Nb4Mo9N14 (P63/m) by r²SCAN => bulk modulus B0 310 GPa
Ge2ON2 (No. 15) by r²SCAN => bulk modulus B0 58 GPa
manganese gallium germanide Mn6GaGe (No. 187) by r²SCAN => bulk modulus B0 69 GPa
ordered Cd0.4Zn0.6Se (No. 119) by r²SCAN => bulk modulus B0 59 GPa
Ti3O5 (Cmc21) by r²SCAN+U => bulk modulus B0 179 GPa
Rb3SbTe4 (No. 62) by r²SCAN+rVV10 => bulk modulus B0 13 GPa
Ti-V-Mn compound TiVMn2 (No. 225) by r²SCAN => bulk modulus B0 75 GPa
scandium palladium antimonide Sc5Pd2Sb (No. 140) by GGA-PBEsol => bulk modulus B0 88 GPa